DFT results

With SevenNet-l3i5 (machine-learned potential), we obtain for a neutral Rh vacancy in Ru3Rh2CoAl6 (Immm) (24-atom cell, from the pure elements) a defect formation energy of 2.32 eV.

Calculations on the neutral silver vacancy in cubic Pd6Ag2B (No. 225) (36-atom cell, from the pure elements) with MACE-MPA-0 (machine-learned potential) yield a defect formation energy of 1.48 eV.

Calculations on neutral antisite selenium on the tin sublattice in monoclinic ordered Sn0.5Ge0.5Se2 (No. 7) (36-atom cell, from the pure elements) with r2SCAN meta-GGA yield a defect formation energy of 2.67 eV.

Calculations on the neutral titanium vacancy (12-fold site) in orthorhombic Ti3AlB4 (No. 47) (32-atom cell, from the pure elements) with PET-OMAD-S (machine-learned potential) yield a defect formation energy of 5.67 eV.

With MS0, we obtain for a neutral Mo vacancy (site 1 of 2) in WMo5Al2 (P-4m2) (32-atom cell, from the pure elements) (remark: doubtful: it includes the strain energy of another functional's geometry) a defect formation energy of 3.71 eV.

Calculations on neutral antisite calcium on the tin sublattice in trigonal Ca2Pd4InSn (No. 164) (32-atom cell, from the pure elements) with TM (remark: doubtful: it includes the strain energy of another functional's geometry) yield a defect formation energy of 1.17 eV.

Calculations on the neutral nickel vacancy in tetragonal Sc4NiCu3 (No. 123) (32-atom cell, from the pure elements) with DFT (PBEsol) yield a defect formation energy of 1.47 eV.

With MACE-MPA-0 (machine-learned potential), we obtain for the neutral cadmium vacancy (site 5 of 5) in trigonal Cd5HgSeTe5 (No. 156) (36-atom cell, from the pure elements) a defect formation energy of 1.89 eV.

Calculations on neutral copper at an interstitial site in orthorhombic Cs2ZnSi (No. 63) (32-atom cell, from the pure elements) with DFT (PBEsol) yield a defect formation energy of 1.42 eV.

With r2SCAN meta-GGA, we obtain for the neutral vanadium vacancy in monoclinic ordered VW2.5Mo2.5 (No. 12) (36-atom cell, from the pure elements) a defect formation energy of 4.16 eV.

With r2SCAN meta-GGA, we obtain for a neutral Y vacancy in MgLa2YCo (P4/mmm) (30-atom cell, from the pure elements) (remark: doubtful) a defect formation energy of 2.03 eV.

With DFT (PBEsol), we obtain for the neutral platinum vacancy (next to 3 Ag and 9 Pt) in hexagonal Pt3Ag (No. 187) (36-atom cell, Pt-rich) (remark: doubtful) a defect formation energy of 1.49 eV.

Calculations on the neutral iron vacancy (next to 8 Co) in tetragonal Fe5Co4Ni (No. 83) (30-atom cell, from the pure elements) with PET-OMat-S (machine-learned potential) yield a defect formation energy of 1.71 eV.

With DFT (PBEsol), we obtain for the neutral tin vacancy in hexagonal Zr4SnPN2 (No. 187) (32-atom cell, from the pure elements) a defect formation energy of 2.38 eV.

With r2SCAN+D4, we obtain for the neutral gallium vacancy (site 1 of 3) in monoclinic Ga3AlP2As2 (No. 6) (32-atom cell, from the pure elements) a defect formation energy of 4.64 eV.

Calculations on the neutral nitrogen self-interstitial in trigonal Y9Al3N2 (No. 164) (28-atom cell, from the pure elements) with DFT (PBEsol) yield a defect formation energy of -4.64 eV.

With TM, we obtain for the neutral silicon vacancy in a sheet of Hf2SiAsTe2 (54-atom cell, from the pure elements) (remark: doubtful: it includes the strain energy of another functional's geometry) a defect formation energy of 1.32 eV.

Calculations on the neutral gold vacancy (site 2 of 2) in orthorhombic Sr2Au3Bi (No. 69) (36-atom cell, from the pure elements) with HSE06 hybrid DFT (remark: doubtful: it includes the strain energy of another functional's geometry) yield a defect formation energy of 0.93 eV.

With r2SCAN meta-GGA, we obtain for the neutral tantalum vacancy (site 1 of 2) in monoclinic LuScTa2O8 (No. 5) (24-atom cell, from the pure elements) a defect formation energy of 17.68 eV.

With PET-OMat-S (machine-learned potential), we obtain for the neutral scandium vacancy in trigonal Sc6O (No. 162) (28-atom cell, Sc-rich) a defect formation energy of 1.91 eV.

Calculations on the neutral calcium vacancy (next to 10 Ag and 8 Zn) in orthorhombic Ca2Ag5Zn5 (No. 47) (24-atom cell, from the pure elements) with PET-OMat-S (machine-learned potential) yield a defect formation energy of 2.43 eV.

Calculations on a neutral Ca-on-W antisite in Sr2CaWN4 (Pmn21) (32-atom cell, from the pure elements) with r2SCAN meta-GGA yield a defect formation energy of 8.41 eV.

Calculations on neutral antisite selenium on the copper sublattice in a sheet of Cu2Sb2Se5 (36-atom cell, from the pure elements) with PET-OMat-S (machine-learned potential) yield a defect formation energy of 0.58 eV.

Calculations on a neutral Sc-on-Ti antisite in Mg2ScTi3S8 (R-3m) (28-atom cell, from the pure elements) with N12 (remark: doubtful: it includes the strain energy of another functional's geometry) yield a defect formation energy of -1.46 eV.

Calculations on neutral antisite tungsten on the molybdenum sublattice (next to 2 Ta and 6 W) in orthorhombic TaW5Mo6 (No. 71) (24-atom cell, from the pure elements) with PET-MAD-S 1.6 (machine-learned potential) yield a defect formation energy of 0.05 eV.

Calculations on a neutral Zr vacancy in Zr2N (P-3m1) (27-atom cell, N-rich) with HSE06 hybrid DFT (remark: doubtful: it includes the strain energy of another functional's geometry) yield a defect formation energy of 1.91 eV.

Calculations on neutral antisite zinc on the indium sublattice (2-fold site) in tetragonal Rh2ZnIn5 (No. 84) (32-atom cell, from the pure elements) with r2SCAN meta-GGA yield a defect formation energy of 0.08 eV.

With r2SCAN meta-GGA, we obtain for the neutral oxygen vacancy (site 1 of 3) in monoclinic Ca2AlNbO6 (No. 14) (40-atom cell, from the pure elements) a defect formation energy of 6.93 eV.

Calculations on neutral antisite lanthanum on the gold sublattice in cubic Ca3LaAu4 (No. 229) (32-atom cell, from the pure elements) with DFT (PBEsol) yield a defect formation energy of 2.33 eV.

Calculations on the neutral manganese self-interstitial in tetragonal MnAu4Al2 (No. 139) (28-atom cell, from the pure elements) with DFT-LDA (remark: doubtful: it includes the strain energy of another functional's geometry) yield a defect formation energy of 0.41 eV.

With r2SCAN+SOC, we obtain for the neutral silicon vacancy (site 6 of 7) in monoclinic TaSi7C8 (No. 8) (32-atom cell, from the pure elements) a defect formation energy of 5.43 eV.

Calculations on the neutral silicon self-interstitial in triclinic ordered Sn0.1Ge0.1Si0.8 (No. 1) (30-atom cell, from the pure elements) with DFT-LDA (remark: doubtful: it includes the strain energy of another functional's geometry) yield a defect formation energy of 3.09 eV.